## monoclinic C₅Mo₆ in C2/m
LAK results
remark: doubtful: it includes the strain energy of another functional's geometry
E_form: 0.05 eV atom⁻¹

## SiGe in R-3m, +1% biaxial strain in the (10-10) plane
DFT-PBE results
cell volume per atom: 22.4 Å³/atom